First-principles data

Al<sub>2</sub>Cu<sub>4</sub>La<sub>3</sub> (C2/m, No. 12) by r2SCAN -> nearest neighbours (Cu–Al) 2.48 Å, nearest neighbours (La–Cu) 2.97 Å